Relaxed structures from a DFT study of interstitial O near the interface of amorphous HfO2 on amorphous InGa3Zn2O8

They can include metastable forms and reference structures, such as a clean host or a free molecule. Learned potentials proposed many of the starting structures, and made any amorphous part.

A periodic cell (Ga30Hf40In10O161Zn20, charge -2), relaxed in r2SCAN:
261
Lattice="11 0 0 0 11 0 0 0 25.96" pbc="T T T"
O 5.203 3.454 0.023
O 6.106 8.461 0.057
Ga 1.658 9.489 0.519
In 9.541 2.2 0.745
O 4.487 10.972 0.665
O 0.834 1.931 0.798
O 4.343 5.916 0.757
Ga 1.041 4.061 0.892
O 0.146 8.411 0.902
O 3.262 8.544 0.869
Zn 4.776 1.877 1.04
O 9.987 6.112 0.983
O 7.683 9.9 1.331
O 1.638 5.725 1.468
O 7.086 5.704 1.571
Zn 6.955 7.803 1.731
Zn 7.155 0.76 1.828
Zn 5.523 4.469 1.865
In 9.695 9.731 1.922
O 1.103 10.491 2.01
Ga 0.34 6.859 2.13
Ga 4.429 9.692 2.059
Ga 1.558 1.327 2.329
O 9.346 0.822 2.423
O 3.333 1.859 2.417
O 6.174 2.461 2.358
O 8.977 3.638 2.358
Ga 8.812 5.523 2.401
In 3.289 6.687 2.428
O 8.777 7.813 2.486
O 1.107 3.396 2.73
O 5.164 7.996 2.808
O 1.588 7.836 3.12
O 5.809 10.832 3.097
Zn 7.601 3.013 3.509
O 4.236 4.899 3.479
Zn 2.977 3.383 3.609
O 10.528 5.926 3.584
O 3.349 10.051 3.552
Ga 1.473 9.61 3.711
Zn 4.243 0.802 3.854
O 10.336 9.611 4.048
O 1.162 0.844 4.149
Ga 0.362 4.374 4.112
O 8.088 5.882 4.23
In 10.084 0.861 4.431
In 9.065 7.768 4.508
Ga 6.814 10.481 4.566
Ga 5.372 7.819 4.656
O 3.47 7.074 4.842
O 7.048 8.713 4.884
O 8.09 0.778 5.014
O 10.32 3.084 5.004
O 1.964 4.556 5.061
O 3.621 2.048 5.202
O 6.723 3.392 5.168
Ga 3.674 5.286 5.327
Ga 7.159 5.101 5.544
O 1.622 9.406 5.624
O 5.739 6.29 5.672
O 5.831 0.246 5.968
In 1.893 1.168 6.077
Zn 5.076 2.858 6.163
Ga 2.764 8.128 6.165
O 4.595 8.664 6.443
O 9.752 7.837 6.455
O 10.789 0.34 6.552
Zn 10.923 9.354 6.574
Ga 7.466 1.119 6.753
Ga 10.459 3.373 6.797
O 4.205 4.502 6.935
Ga 4.788 10.353 7.163
O 7.881 5.207 7.276
O 3.082 0.023 7.427
O 1.038 2.59 7.357
O 10.499 5.103 7.37
Zn 5.702 7.191 7.381
O 9.074 2.308 7.542
O 6.298 2.291 7.595
Ga 9.114 6.59 7.645
O 2.084 7.393 7.706
O 8.303 10.75 7.805
Ga 9.923 0.627 8.199
Zn 0.967 5.857 8.227
O 7.414 7.639 8.229
O 0.412 9.794 8.629
In 7.699 3.593 8.659
O 5.801 10.404 8.672
Ga 4.248 4.638 8.836
O 4.594 6.632 8.897
Ga 7.471 9.408 8.874
Ga 2.204 10.307 8.902
Zn 1.798 2.645 9.033
Zn 5.478 1.519 9.209
O 3.79 2.84 9.189
O 10.222 6.905 9.208
Ga 2.889 7.364 9.45
O 2.396 5.444 9.595
O 3.491 9.161 9.563
O 6.046 4.588 9.661
O 1.974 0.751 9.97
O 9.927 0.997 10.024
Ga 10.749 8.679 9.994
O 7.209 2.024 10.063
O 8.973 9.309 10.13
In 6.342 6.633 10.207
O 8.892 4.152 10.415
O 6.455 8.815 10.5
O 1.373 7.836 10.593
Ga 9.584 5.861 10.663
Ga 4.895 9.885 10.67
O 4.87 0.709 10.832
O 1.146 3.126 10.758
Ga 8.331 0.922 11.014
Zn 0.509 0.438 11.131
In 3.318 1.984 11.232
O 8.174 6.839 11.18
Ga 1.855 4.785 11.417
Zn 7.2 3.469 11.503
O 3.557 4.02 11.696
O 0.005 5.329 11.668
Ga 7.991 8.782 11.696
O 5.07 6.696 11.864
O 0.104 9.599 11.851
In 10.258 3.154 12.007
O 7.735 10.657 12.204
O 4.534 9.372 12.383
O 8.319 2.107 12.485
Ga 4.732 5.077 12.539
Ga 1.149 8.034 12.487
O 10.927 1.284 12.772
O 2.132 6.316 12.823
O 2.741 0.897 12.898
O 6.256 4.154 12.941
Zn 5.705 8.064 13.193
O 1.272 3.706 13.303
O 10.596 7.399 13.381
O 7.613 8.209 13.38
Zn 10.365 10.411 13.45
Zn 3.458 10.212 13.623
O 9.695 4.23 13.768
Hf 0.266 5.518 13.864
O 2.106 8.619 14.048
Hf 7.398 0.796 14.076
Hf 1.496 1.905 14.091
O 4.335 5.25 14.387
Zn 8.908 7.369 14.544
O 5.698 2.03 14.661
Hf 3.183 6.925 14.72
O 8.933 10.677 14.716
Hf 5.815 4.027 15.017
O 4.919 7.946 14.959
O 0.583 10.904 15.02
O 6.124 10.609 15.235
O 8.409 2.129 15.314
O 1.679 5.652 15.372
O 2.957 2.395 15.451
O 7.405 5.051 15.548
O 3.322 10.556 15.51
O 0.23 2.352 15.649
O 10.097 5.943 15.594
Hf 9.224 4.033 15.807
Hf 9.925 0.875 16.086
Hf 4.587 1.004 16.083
O 7.929 7.855 16.149
Hf 1.549 9.496 16.144
Hf 6.156 8.861 16.428
O 2.689 7.695 16.596
O 10.989 8.123 16.659
O 5.417 3.974 16.981
Hf 1.836 3.076 17.099
O 10.997 4.174 17.079
Hf 0.707 6.244 17.099
O 10.161 10.386 17.432
O 5.476 7.179 17.547
O 5.941 1.217 17.555
O 8.491 4.28 17.673
Hf 9.132 8.508 17.708
O 9.494 1.826 17.846
O 3.511 1.946 17.835
Hf 6.901 5.624 17.765
O 2.128 10.17 17.841
O 4.937 9.706 17.9
O 7.506 9.731 17.85
O 2.2 4.882 18.029
O 1.062 1.855 18.433
Hf 3.683 8.076 18.445
O 8.249 6.868 18.66
Hf 5.284 2.87 18.771
Hf 10.106 3.637 18.905
O 10.751 5.821 18.907
O 1.635 7.562 18.965
Hf 9.996 0.37 19.232
Hf 6.372 10.963 19.194
Hf 2.669 0.572 19.267
O 6.221 4.713 19.375
O 10.087 8.549 19.519
O 6.917 2.11 19.738
O 3.805 6.463 19.695
O 4.623 0.964 19.91
Hf 1.718 5.666 19.957
O 3.226 9.462 20.029
O 0.749 10.841 20.119
O 8.287 10.821 20.108
O 8.883 4.54 20.203
O 9.956 2.046 20.343
O 0.716 3.939 20.342
O 4.273 3.511 20.445
Hf 9.408 6.527 20.47
Hf 0.932 8.835 20.478
O 6.054 9.757 20.873
O 2.399 1.734 20.99
Hf 7.481 3.433 21.162
Hf 4.599 5.392 21.306
O 0.341 6.884 21.26
O 7.961 7.69 21.293
Hf 0.56 2.227 21.534
O 2.561 5.664 21.796
Hf 7.991 9.633 21.801
Hf 4.272 9.103 21.856
Hf 4.175 2.067 22.022
O 6.507 4.986 21.982
O 10.086 9.499 21.994
O 5.175 7.247 22.065
O 2.205 8.532 22.076
O 6.221 2.203 22.43
O 9.005 5.689 22.407
O 4.154 0.012 22.456
O 8.785 2.841 22.612
O 0.713 0.723 22.917
O 4.173 3.999 22.944
Hf 7.175 6.692 22.983
Hf 1.532 6.913 23.136
O 0.432 3.298 23.217
O 8.41 0.012 23.371
O 7.106 8.734 23.48
Hf 9.711 4.357 23.833
Hf 10.544 10.311 23.793
O 3.205 1.776 23.958
Hf 7.503 1.797 23.974
O 4.082 8.993 24.017
O 0.047 5.956 24.143
O 0.548 8.474 24.229
O 5.984 0.336 24.448
O 2.984 6.373 24.413
O 5.708 6.003 24.492
Hf 3.958 10.959 24.539
Hf 1.164 1.922 24.705
O 8.37 6.441 24.715
Hf 3.931 4.498 24.848
O 8.038 3.63 24.856
O 10.329 0.987 25
O 9.26 9.239 25.178
Hf 7.328 9.944 25.229
O 1.923 10.774 25.188
Hf 10.084 7.327 25.308
Hf 4.507 7.472 25.336
O 2.263 3.661 25.5
O 10.574 3.75 25.685
Zn 7.11 5.124 25.672
O 7.812 1.136 25.934

A periodic cell (Ga30Hf40In10O161Zn20, charge -1, net moment 1 μB), relaxed in r2SCAN:
261
Lattice="11 0 0 0 11 0 0 0 25.96" pbc="T T T"
Ga 0.829 4.812 0.184
O 0.594 1.346 0.42
Ga 1.781 9.411 0.548
O 4.332 0.039 0.691
O 7.561 2.112 0.692
O 4.453 5.799 0.75
O 10.26 5.864 0.925
O 0.382 8.193 0.885
O 3.403 8.503 0.907
Zn 4.807 1.95 0.98
In 9.682 2.451 1.121
O 7.833 9.903 1.195
O 1.787 5.553 1.645
O 7.128 5.852 1.691
Zn 7.06 7.983 1.716
Zn 7.358 0.636 1.848
In 9.868 9.753 1.819
O 1.091 10.404 1.977
O 3.084 2.086 2.137
Zn 5.553 4.684 2.069
Ga 4.488 9.823 2.118
Ga 1.374 1.333 2.151
Ga 0.477 6.805 2.263
O 0.535 3.08 2.381
O 8.955 7.749 2.375
O 9.391 0.805 2.46
O 5.692 2.782 2.529
In 3.414 6.83 2.454
O 8.897 3.787 2.637
Ga 8.845 5.675 2.555
Zn 2.58 3.882 2.717
O 5.2 8.106 2.868
O 5.873 0.031 2.997
O 1.695 7.9 3.148
O 4.12 5.019 3.416
Zn 7.357 3.045 3.468
O 3.402 10.288 3.525
Zn 4.224 1.271 3.593
O 10.561 5.855 3.566
Ga 1.584 9.722 3.748
Ga 0.073 4.097 3.879
O 10.283 9.623 3.999
O 1.15 0.782 4.085
O 8.139 6.066 4.329
In 10.066 0.793 4.508
In 9.025 7.966 4.519
O 1.816 4.299 4.587
Ga 6.73 10.613 4.558
Ga 5.392 7.849 4.726
O 7.046 8.845 4.773
O 3.431 6.956 4.932
O 8.042 0.872 5.004
O 10.226 2.961 5.049
O 3.701 2.041 5.24
O 6.686 3.52 5.187
Ga 3.374 5.095 5.193
Ga 7.205 5.191 5.593
O 1.625 9.365 5.61
O 5.842 6.401 5.742
O 5.835 0.283 6.011
In 1.935 1.295 5.985
Zn 5.065 2.951 6.176
Ga 2.744 8.075 6.185
O 4.566 8.709 6.394
O 9.731 7.916 6.48
O 10.803 0.346 6.578
Zn 10.989 9.356 6.658
Ga 7.449 1.152 6.775
Ga 10.445 3.403 6.804
O 4.014 4.544 6.86
Ga 4.725 10.405 7.14
O 1.065 2.671 7.309
O 7.924 5.221 7.318
O 10.525 5.152 7.308
O 3.021 0.058 7.401
Zn 5.65 7.253 7.423
O 6.291 2.345 7.602
O 9.082 2.335 7.589
Ga 9.118 6.632 7.64
O 2.01 7.448 7.745
O 8.28 10.787 7.825
Ga 9.912 0.642 8.214
O 7.394 7.667 8.241
Zn 0.927 5.877 8.285
In 7.682 3.616 8.687
O 0.38 9.819 8.668
O 5.75 10.411 8.656
Ga 4.184 4.674 8.784
O 4.535 6.668 8.897
Ga 7.434 9.435 8.871
Ga 2.176 10.351 8.886
Zn 1.762 2.655 9.019
Zn 5.451 1.553 9.197
O 3.758 2.873 9.164
O 10.199 6.904 9.229
Ga 2.845 7.401 9.468
O 5.992 4.625 9.598
O 2.366 5.467 9.609
O 3.441 9.195 9.572
O 1.937 0.78 9.974
Ga 10.716 8.689 10.018
O 9.908 1.011 10.05
O 7.176 2.048 10.093
O 8.942 9.33 10.141
In 6.316 6.644 10.188
O 8.863 4.159 10.454
O 6.418 8.83 10.496
O 1.335 7.832 10.617
Ga 9.553 5.87 10.691
Ga 4.861 9.906 10.657
O 4.841 0.729 10.812
O 1.128 3.147 10.761
Ga 8.302 0.923 11.014
Zn 0.486 0.434 11.146
In 3.294 2.001 11.216
O 8.14 6.852 11.192
Ga 1.841 4.806 11.418
Zn 7.214 3.462 11.549
O 3.536 4.024 11.706
O 10.973 5.322 11.698
Ga 7.949 8.798 11.692
O 5.063 6.684 11.866
O 0.079 9.595 11.864
In 10.261 3.138 12.016
O 7.68 10.673 12.209
O 4.499 9.373 12.37
O 8.336 2.093 12.505
Ga 4.735 5.062 12.533
Ga 1.129 8.031 12.504
O 10.953 1.281 12.813
O 2.106 6.312 12.828
O 2.776 0.917 12.914
O 6.247 4.135 12.973
Zn 5.677 8.068 13.174
O 1.274 3.704 13.333
O 10.58 7.392 13.414
O 7.583 8.237 13.384
Zn 10.361 10.4 13.464
Zn 3.444 10.211 13.628
O 9.698 4.184 13.813
Hf 0.245 5.501 13.883
Hf 7.399 0.793 14.076
Hf 1.533 1.916 14.099
O 2.098 8.607 14.061
O 4.308 5.228 14.383
Zn 8.914 7.426 14.524
O 5.705 2.011 14.689
Hf 3.177 6.907 14.708
O 8.914 10.656 14.72
Hf 5.761 4.003 15.04
O 4.914 7.93 14.952
O 0.548 10.811 15.037
O 6.115 10.598 15.245
O 8.44 2.113 15.331
O 1.665 5.646 15.37
O 2.997 2.395 15.495
O 3.297 10.552 15.524
O 7.355 5.034 15.596
O 10.083 5.916 15.629
O 0.338 2.224 15.727
Hf 9.163 4.042 15.828
Hf 9.93 0.832 16.088
Hf 4.598 0.963 16.108
O 7.948 7.841 16.141
Hf 1.556 9.447 16.151
Hf 6.168 8.842 16.4
O 2.704 7.661 16.589
O 10.998 8.081 16.682
O 5.405 3.93 17.015
Hf 1.822 2.965 17.146
O 10.97 4.099 17.085
Hf 0.7 6.186 17.092
O 5.484 7.178 17.54
O 10.155 10.353 17.459
O 5.972 1.208 17.579
O 8.442 4.24 17.732
Hf 9.141 8.464 17.716
Hf 6.863 5.614 17.786
O 7.504 9.683 17.848
O 9.52 1.81 17.86
O 3.511 1.858 17.883
O 4.943 9.718 17.874
O 2.163 10.05 17.893
O 2.204 4.794 18.004
Hf 3.689 8.071 18.424
O 1.056 1.714 18.517
O 8.257 6.817 18.657
Hf 5.292 2.826 18.792
Hf 10.054 3.617 18.921
O 10.757 5.731 18.913
O 1.658 7.475 18.959
Hf 10.114 0.391 19.216
Hf 6.425 10.931 19.172
Hf 2.712 0.464 19.311
O 6.087 4.755 19.402
O 10.134 8.403 19.512
O 3.845 6.438 19.652
O 6.93 2.075 19.794
Hf 1.793 5.587 19.916
O 4.66 0.907 19.961
O 8.386 10.771 20.047
O 3.289 9.407 20.075
O 0.802 10.763 20.176
O 0.758 3.852 20.305
O 8.879 4.497 20.311
O 9.912 2.034 20.419
O 4.22 3.415 20.436
Hf 9.476 6.466 20.454
Hf 0.972 8.741 20.499
O 6.138 9.7 20.839
O 2.406 1.566 21.111
Hf 4.75 5.316 21.165
Hf 7.581 3.233 21.31
O 0.426 6.744 21.253
O 8.005 7.588 21.266
Hf 0.595 2.224 21.518
O 2.675 5.562 21.728
Hf 8.091 9.534 21.675
Hf 4.389 9.036 21.87
O 10.333 9.329 21.864
Hf 4.24 2.005 22.022
O 6.64 4.904 21.975
O 5.262 7.159 22.018
O 2.309 8.406 22.105
O 9.161 5.761 22.537
O 4.302 10.96 22.528
O 6.242 2.167 22.566
O 8.784 2.755 22.843
O 4.238 3.967 22.896
Hf 7.218 6.662 22.977
O 0.562 3.413 23.111
Hf 1.648 6.742 23.065
O 0.445 0.888 23.201
O 8.695 10.617 23.272
O 7.08 8.718 23.367
Hf 10.663 10.096 23.657
Hf 9.737 4.29 23.767
O 3.191 1.702 24.006
O 0.442 8.198 23.991
O 4.22 8.928 24.016
O 3.09 6.355 24.401
Hf 7.166 2.19 24.499
O 0.3 5.759 24.476
O 5.772 5.972 24.486
Hf 3.985 10.872 24.579
O 6.106 0.314 24.712
Hf 1.279 2.097 24.687
O 8.026 4.051 24.846
Hf 4.112 4.477 24.775
O 8.38 6.807 24.788
Hf 7.561 9.933 25.02
O 1.949 10.392 24.985
O 8.647 0.957 25.227
Hf 10.194 7.337 25.349
O 5.382 3.055 25.426
Hf 4.61 7.47 25.365
O 9.624 9.372 25.352
O 10.632 3.472 25.51
O 2.297 3.796 25.463
Zn 7.241 5.495 25.794
O 6.224 8.46 25.95

A periodic cell (Ga30Hf40In10O161Zn20), relaxed in r2SCAN:
261
Lattice="11 0 0 0 11 0 0 0 25.96" pbc="T T T"
O 6.256 8.412 0.014
Ga 0.872 4.811 0.203
O 0.65 1.309 0.37
Ga 1.817 9.361 0.539
O 4.204 10.914 0.636
Zn 4.701 1.816 0.791
O 4.519 5.752 0.771
O 10.289 5.824 0.942
O 0.44 8.133 0.857
O 3.417 8.42 0.918
In 9.703 2.386 1.048
O 7.813 9.823 1.308
O 6.485 2.28 1.535
Zn 7.437 0.632 1.746
O 1.82 5.521 1.679
O 7.209 5.878 1.695
Zn 7.104 7.943 1.769
In 9.897 9.719 1.812
O 1.108 10.376 1.95
Ga 1.44 1.3 2.11
O 3.209 2.036 2.126
Ga 4.497 9.758 2.102
Zn 5.672 4.786 2.208
Ga 0.472 6.775 2.271
O 9.404 0.796 2.441
O 0.627 3.031 2.361
O 9.081 7.712 2.386
O 8.919 3.696 2.538
Ga 8.907 5.594 2.544
In 3.417 6.793 2.482
Zn 2.651 3.835 2.712
O 6.038 2.92 2.8
O 5.219 8.059 2.872
O 5.804 0.009 2.971
O 1.674 7.862 3.167
O 4.162 4.969 3.441
O 3.381 10.186 3.508
O 10.595 5.764 3.57
Zn 4.149 1.074 3.657
Ga 1.55 9.676 3.747
Zn 7.791 2.907 3.864
Ga 0.164 4.036 3.866
O 10.332 9.621 3.99
O 1.197 0.779 4.063
O 8.166 6.024 4.312
In 10.115 0.75 4.498
In 9.064 7.934 4.511
Ga 6.754 10.643 4.483
O 1.876 4.21 4.602
Ga 5.436 7.89 4.726
O 7.106 8.876 4.705
O 8.044 0.978 4.92
O 3.427 6.922 4.929
O 10.181 2.963 5.009
O 3.733 1.987 5.248
Ga 3.396 5.075 5.213
O 6.743 3.537 5.317
Ga 7.224 5.232 5.632
O 1.635 9.361 5.613
O 5.872 6.446 5.742
O 5.894 0.263 5.979
In 1.944 1.283 5.996
Zn 5.075 2.929 6.195
Ga 2.757 8.064 6.17
O 4.58 8.723 6.353
O 9.748 7.914 6.468
O 10.816 0.342 6.554
Zn 0.017 9.339 6.685
Ga 7.465 1.157 6.765
Ga 10.437 3.411 6.783
O 4.047 4.532 6.864
Ga 4.753 10.417 7.115
O 1.05 2.664 7.295
O 10.54 5.157 7.283
O 3.044 0.054 7.396
O 7.938 5.244 7.355
Zn 5.65 7.276 7.433
O 6.289 2.31 7.621
O 9.078 2.333 7.561
Ga 9.125 6.655 7.654
O 2.021 7.455 7.736
O 8.309 10.781 7.777
Ga 9.928 0.643 8.205
O 7.406 7.688 8.225
Zn 0.932 5.883 8.276
O 5.772 10.415 8.629
In 7.677 3.612 8.69
O 0.392 9.838 8.661
Ga 4.191 4.673 8.797
O 4.541 6.674 8.892
Ga 7.445 9.45 8.858
Ga 2.198 10.357 8.89
Zn 1.756 2.668 9.01
Zn 5.462 1.531 9.207
O 3.752 2.873 9.157
O 10.215 6.916 9.223
Ga 2.849 7.406 9.464
O 5.993 4.629 9.6
O 2.37 5.475 9.601
O 3.458 9.196 9.57
O 1.94 0.791 9.966
O 9.915 1.023 10.037
Ga 10.723 8.71 10.021
O 7.181 2.051 10.103
O 8.945 9.35 10.128
In 6.323 6.651 10.188
O 8.866 4.165 10.451
O 6.424 8.841 10.487
O 1.343 7.852 10.609
Ga 9.559 5.876 10.683
Ga 4.863 9.896 10.676
O 4.836 0.717 10.808
O 1.13 3.157 10.755
Ga 8.316 0.929 11.017
Zn 0.492 0.454 11.146
In 3.3 2.01 11.206
O 8.151 6.869 11.174
Ga 1.845 4.819 11.414
Zn 7.227 3.468 11.561
O 3.54 4.036 11.691
O 10.979 5.336 11.689
Ga 7.953 8.809 11.685
O 5.076 6.695 11.866
O 0.08 9.614 11.854
In 10.272 3.147 12.014
O 7.693 10.68 12.212
O 4.505 9.37 12.386
O 8.353 2.099 12.508
Ga 4.739 5.072 12.522
Ga 1.137 8.051 12.497
O 10.973 1.294 12.821
O 2.108 6.33 12.818
O 2.797 0.94 12.919
O 6.241 4.135 12.976
Zn 5.69 8.069 13.189
O 1.278 3.725 13.331
O 10.587 7.418 13.404
O 7.593 8.243 13.376
Zn 10.36 10.41 13.464
Zn 3.453 10.228 13.631
O 9.7 4.202 13.8
Hf 0.243 5.526 13.869
Hf 7.409 0.803 14.082
Hf 1.557 1.945 14.099
O 2.106 8.624 14.057
O 4.293 5.242 14.369
Zn 8.922 7.461 14.531
O 5.722 2.02 14.691
Hf 3.176 6.924 14.702
O 8.913 10.668 14.733
Hf 5.73 4.012 15.038
O 4.914 7.944 14.963
O 0.521 10.784 15.045
O 8.464 2.131 15.332
O 6.116 10.609 15.261
O 1.656 5.671 15.359
O 3.03 2.445 15.49
O 3.293 10.579 15.526
O 7.319 5.059 15.588
O 10.066 5.952 15.611
O 0.399 2.18 15.759
Hf 9.127 4.086 15.799
Hf 9.934 0.84 16.102
Hf 4.598 0.984 16.103
O 7.946 7.876 16.149
Hf 1.558 9.456 16.145
Hf 6.162 8.855 16.416
O 2.697 7.669 16.592
O 10.99 8.104 16.696
O 5.399 3.925 17.02
O 10.953 4.111 17.045
Hf 1.825 2.98 17.148
Hf 0.683 6.203 17.076
O 5.472 7.171 17.538
O 10.115 10.373 17.494
O 5.946 1.189 17.601
O 8.432 4.257 17.71
Hf 9.131 8.482 17.733
Hf 6.845 5.618 17.792
O 9.51 1.821 17.88
O 3.49 1.858 17.882
O 4.937 9.697 17.918
O 7.488 9.688 17.891
O 2.141 10.088 17.887
O 2.183 4.815 18.004
Hf 3.681 8.066 18.422
O 1.035 1.772 18.559
O 8.234 6.832 18.669
Hf 5.277 2.824 18.788
Hf 10.048 3.633 18.889
O 10.745 5.748 18.895
O 1.648 7.493 18.968
Hf 10.068 0.406 19.247
Hf 6.402 10.92 19.207
Hf 2.667 0.485 19.311
O 6.066 4.758 19.408
O 10.129 8.416 19.534
O 3.836 6.449 19.669
O 6.916 2.076 19.782
Hf 1.777 5.605 19.912
O 4.624 0.91 19.982
O 3.249 9.4 20.078
O 8.358 10.785 20.107
O 0.769 10.77 20.173
O 0.721 3.887 20.314
O 8.845 4.508 20.255
O 4.182 3.416 20.412
Hf 9.461 6.477 20.436
O 9.844 2.07 20.46
Hf 0.963 8.75 20.501
O 6.135 9.712 20.914
O 2.355 1.589 21.126
Hf 4.745 5.297 21.154
Hf 7.619 3.222 21.277
O 0.408 6.765 21.256
O 8.039 7.644 21.302
Hf 0.549 2.278 21.523
O 2.66 5.565 21.731
Hf 4.364 9.003 21.844
Hf 8.098 9.592 21.779
O 10.272 9.423 21.91
Hf 4.212 1.979 21.979
O 6.637 4.864 21.978
O 5.298 7.143 22.01
O 2.283 8.407 22.132
O 6.231 2.096 22.487
O 9.142 5.69 22.471
O 4.219 10.924 22.494
O 8.697 2.792 22.938
O 4.223 3.944 22.867
Hf 7.237 6.641 22.939
O 0.465 3.46 23.121
Hf 1.633 6.73 23.064
O 0.413 0.915 23.217
O 8.655 10.732 23.427
O 7.206 8.669 23.483
Hf 10.661 10.116 23.712
Hf 9.652 4.352 23.876
O 0.339 8.164 23.948
O 3.156 1.673 24.002
O 4.27 8.876 23.995
Hf 7.119 2.14 24.388
O 3.103 6.344 24.401
O 0.322 5.756 24.512
O 5.794 5.935 24.479
Hf 3.906 10.808 24.518
O 6.047 0.276 24.697
Hf 1.266 2.152 24.651
Hf 4.133 4.466 24.741
O 8.476 6.519 24.738
O 1.893 10.251 24.913
O 8.047 3.855 25.097
Hf 7.519 9.935 25.118
O 5.39 2.981 25.276
Hf 10.192 7.319 25.366
Hf 4.632 7.432 25.372
O 9.596 9.367 25.426
O 10.675 3.469 25.529
O 2.333 3.797 25.466
O 8.286 1.138 25.773
Zn 7.195 5.408 25.809
